First-principles data

OH adsorbed on Ru/Si-terminated CsCl-type RuSi(110) was studied in r2SCAN+rVV10//rev-vdW-DF2 (remark: the same calculation in rev-vdW-DF2 missed its lab check), where its formation energy with H$_2$O(g) and H$_2$(g) as reference states equals -0.41 eV.